First-principles data

Within r2SCAN, Zn5MgSc4 (space group P4/mmm) is found to have an absorption of a small sphere in water (400 to 700 nm) of 18 μm²/μm³ and an absorption of a small sphere in water (700 to 1350 nm) of 5.7 μm²/μm³.
Ga3Lu5O (space group I4/mcm) was studied in r2SCAN, where its absorption of a small sphere in water (400 to 700 nm) equals 24 μm²/μm³ and its absorption of a small sphere in water (700 to 1350 nm) equals 3.5 μm²/μm³.
InZr4C2Sb (space group P-6m2) was studied in r2SCAN, where its absorption of a small sphere in water (400 to 700 nm) equals 18 μm²/μm³ and its absorption of a small sphere in water (700 to 1350 nm) equals 5.4 μm²/μm³.
RhSb3 (space group Im-3) was studied in r2SCAN, where its absorption of a small sphere in water (400 to 700 nm) equals 7.4 μm²/μm³ and its absorption of a small sphere in water (700 to 1350 nm) equals 0.91 μm²/μm³.
SnRu4Y5 (space group P4/mmm) was studied in r2SCAN, where its absorption of a small sphere in water (400 to 700 nm) equals 17 μm²/μm³ and its absorption of a small sphere in water (700 to 1350 nm) equals 6.4 μm²/μm³.
Al8GaAu4Sr (space group P4mm) was studied in r2SCAN, where its absorption of a small sphere in water (400 to 700 nm) equals 19 μm²/μm³ and its absorption of a small sphere in water (700 to 1350 nm) equals 5.3 μm²/μm³.
BiPd2Zr (space group P4/mmm) was studied in r2SCAN, where its absorption of a small sphere in water (400 to 700 nm) equals 12 μm²/μm³ and its absorption of a small sphere in water (700 to 1350 nm) equals 4.9 μm²/μm³.
Within r2SCAN, Al2Zn3Sr3 (space group Cmcm) is found to have an absorption of a small sphere in water (400 to 700 nm) of 21 μm²/μm³ and an absorption of a small sphere in water (700 to 1350 nm) of 5.6 μm²/μm³.
PtCaAs (space group I4_1md) was studied in r2SCAN, where its absorption of a small sphere in water (400 to 700 nm) equals 23 μm²/μm³ and its absorption of a small sphere in water (700 to 1350 nm) equals 9.3 μm²/μm³.
Within r2SCAN, Au5CuMg4 (space group P4/mmm) is found to have an absorption of a small sphere in water (400 to 700 nm) of 12 μm²/μm³ and an absorption of a small sphere in water (700 to 1350 nm) of 1.9 μm²/μm³.
Within r2SCAN, ScYb2SbO6 (space group P2_1/c) is found to have an absorption of a small sphere in water (400 to 700 nm) of 6.1 μm²/μm³ and an absorption of a small sphere in water (700 to 1350 nm) of 5.6 μm²/μm³.
Within r2SCAN+rVV10, CaAg3Te3 (space group R-3) is found to have an absorption of a small sphere in water (400 to 700 nm) of 0.77 μm²/μm³ and an absorption of a small sphere in water (700 to 1350 nm) of 18 μm²/μm³.
Within r2SCAN+rVV10, Y2ZnBi4 (space group P-4m2) is found to have an absorption of a small sphere in water (400 to 700 nm) of 13 μm²/μm³ and an absorption of a small sphere in water (700 to 1350 nm) of 6.4 μm²/μm³.
Within r2SCAN, In3AuY3Ge2 (space group P-62m) is found to have an absorption of a small sphere in water (400 to 700 nm) of 11 μm²/μm³ and an absorption of a small sphere in water (700 to 1350 nm) of 5.0 μm²/μm³.
Within r2SCAN, Zn8AuY3 (space group R3m) is found to have an absorption of a small sphere in water (400 to 700 nm) of 16 μm²/μm³ and an absorption of a small sphere in water (700 to 1350 nm) of 4.0 μm²/μm³.
SnGa3Au4 (space group Pmm2) was studied in r2SCAN, where its absorption of a small sphere in water (400 to 700 nm) equals 8.5 μm²/μm³ and its absorption of a small sphere in water (700 to 1350 nm) equals 2.2 μm²/μm³.
Within r2SCAN, AuY4TeS2 (space group P2/m) is found to have an absorption of a small sphere in water (400 to 700 nm) of 31 μm²/μm³ and an absorption of a small sphere in water (700 to 1350 nm) of 8.1 μm²/μm³.
Within r2SCAN, RuMnCrGe (space group F-43m) is found to have an absorption of a small sphere in water (400 to 700 nm) of 8.7 μm²/μm³ and an absorption of a small sphere in water (700 to 1350 nm) of 3.8 μm²/μm³.
Within r2SCAN, YbCa5O6 (space group C2/m) is found to have an absorption of a small sphere in water (400 to 700 nm) of 4.3 μm²/μm³ and an absorption of a small sphere in water (700 to 1350 nm) of 4.9 μm²/μm³.
Within r2SCAN, InNi4Mg3 (space group P4/mmm) is found to have an absorption of a small sphere in water (400 to 700 nm) of 23 μm²/μm³ and an absorption of a small sphere in water (700 to 1350 nm) of 6.3 μm²/μm³.
AgIn6Sn (space group P-1) was studied in r2SCAN, where its absorption of a small sphere in water (400 to 700 nm) equals 8.5 μm²/μm³ and its absorption of a small sphere in water (700 to 1350 nm) equals 1.7 μm²/μm³.
Within r2SCAN, Zr2HfP (space group Cmcm) is found to have an absorption of a small sphere in water (400 to 700 nm) of 13 μm²/μm³ and an absorption of a small sphere in water (700 to 1350 nm) of 3.9 μm²/μm³.
Within r2SCAN, Au5Pd5Ba2 (space group Pmmm) is found to have an absorption of a small sphere in water (400 to 700 nm) of 16 μm²/μm³ and an absorption of a small sphere in water (700 to 1350 nm) of 4.2 μm²/μm³.
Pd4SrNa (space group F-43m) was studied in r2SCAN, where its absorption of a small sphere in water (400 to 700 nm) equals 24 μm²/μm³ and its absorption of a small sphere in water (700 to 1350 nm) equals 4.5 μm²/μm³.
Within r2SCAN, Ru4Ca3Si4 (space group I-43m) is found to have an absorption of a small sphere in water (400 to 700 nm) of 22 μm²/μm³ and an absorption of a small sphere in water (700 to 1350 nm) of 6.4 μm²/μm³.
Rh3CaGe6 (space group Cmcm) was studied in r2SCAN, where its absorption of a small sphere in water (400 to 700 nm) equals 13 μm²/μm³ and its absorption of a small sphere in water (700 to 1350 nm) equals 5.7 μm²/μm³.
Pt2Mg5Ca (space group Immm) was studied in r2SCAN, where its absorption of a small sphere in water (400 to 700 nm) equals 27 μm²/μm³ and its absorption of a small sphere in water (700 to 1350 nm) equals 4.0 μm²/μm³.
ZnAuPdSr (space group R3m) was studied in r2SCAN, where its absorption of a small sphere in water (400 to 700 nm) equals 29 μm²/μm³ and its absorption of a small sphere in water (700 to 1350 nm) equals 4.9 μm²/μm³.
VAlB (space group Cmcm) was studied in r2SCAN, where its absorption of a small sphere in water (400 to 700 nm) equals 8.4 μm²/μm³ and its absorption of a small sphere in water (700 to 1350 nm) equals 4.4 μm²/μm³.
TiTaMoRu (space group F-43m) was studied in r2SCAN, where its absorption of a small sphere in water (400 to 700 nm) equals 8.9 μm²/μm³ and its absorption of a small sphere in water (700 to 1350 nm) equals 4.5 μm²/μm³.
Within r2SCAN, Sn4RuLi (space group I4/mcm) is found to have an absorption of a small sphere in water (400 to 700 nm) of 9.3 μm²/μm³ and an absorption of a small sphere in water (700 to 1350 nm) of 3.3 μm²/μm³.
Within r2SCAN+rVV10, Na3PTe4 (space group I-43m) is found to have an absorption of a small sphere in water (400 to 700 nm) of 7.5 μm²/μm³ and an absorption of a small sphere in water (700 to 1350 nm) of 0.43 μm²/μm³.